DFT (LDA) run on Sc2S2Te (space group Immm), (100) biaxial strain, ε = +1.5% finished: computed minimum direct band gap = 0.973 eV
hybrid DFT (HSE06) run on SnSi7 (space group Cm), -0.8% biaxial strain in the (001) plane finished: lowest zone-center optical phonon frequency (negative if imaginary) = 75.44 cm⁻¹
DFT (r2SCAN) run on IrGe2 (space group Pnnm) finished: cell volume per atom = 17.1 A^3/atom
DFT (LDA) run on KTaF6 (space group Fm-3m) finished: elastic tensor component C11 = 71.17 GPa, elastic tensor component C12 = 3.02 GPa, elastic tensor component C44 = -0.27 GPa
PET-OMAD-S (machine-learned potential) run on NbTaSi2C4 (space group P3m1), -0.8% uniaxial strain along [11-20] finished: cell volume per atom = 12.2 A^3/atom
LAK run on VZnAl2 (space group I-4m2) finished: density of states within about 0.2 eV of the Fermi energy = 0.494 states/eV per atom, Fermi velocity averaged over the Fermi surface = 3.786 10⁵ m/s
DFT (LDA) run on Ti5Pd (space group Cmmm), uniaxial strain ε = +3% along [100] finished: density of states within about 0.2 eV of the Fermi energy = 1.540 states/eV per atom, strain energy E_s = 3.052 meV atom⁻¹, uniaxial stress (tension positive) = 1.884 GPa
DD-PBE0 run on BaCaS2 (space group R-3m), same cell size and shape as SrCaS2 finished: computed band gap = 3.20 eV
r²SCAN+rVV10 run on Ga2Te5 (space group Cmc21) finished: heat of formation = -0.28 eV atom⁻¹
SevenNet-0+D3(BJ) (machine-learned potential) run on Mg3ZnSi2O8 (space group Cm) (remark: doubtful: the cell and its end members may not have kept one structure) finished: enthalpy of mixing ΔH_mix from the Cmc21 end members Mg2SiO4 and Zn2SiO4 = -2.567 meV atom⁻¹
DFT-PBEsol run on CaAl2O4 (space group P21/m), under uniaxial strain of +2.4% in the [100] direction, other dimensions fixed finished: strain energy E_s = 7.321 meV atom⁻¹, uniaxial stress (tension positive) = 9.269 GPa
hybrid DFT (HSE06) run on Mg2Sc2Au4B (space group I4/mmm) finished: density of states within about 0.2 eV of the Fermi energy = 0.427 states/eV per atom